| crystal | system | method | remark | closest F-Al separation at the solute atom [Å] | V_Vor(F solute) [Å^3] |
|---|---|---|---|---|---|
| F interstitial at the Al-terminated θ-CuAl₂(001)–N-terminated WC-type TaN(0001) coincidence interphase boundary | most stable site, solute coverage 1 atom per 1.08 nm², 3:15 coincidence cell, 15° rotation, TaN strained 0.1% and -3.7% | DFT (r2SCAN) | an idealized interface, with no sites tried inside the TaN | 1.90 | 13.7 |